DFT results

## Re + Ir system (two neutral atoms in free space), best candidate found for the electronic ground state
scalar-relativistic r2SCAN results
HOMO level at 1.6 Å separation: -3.73 eV
HOMO level at 1.8 Å separation: -3.93 eV
HOMO level at 2 Å separation: -4.25 eV